Calculated properties

compound	space group	theory	⟨d⟩ from the Tl site to its 4 NNs [Å]
Tl2Te5	C2/c	rVV10	3.266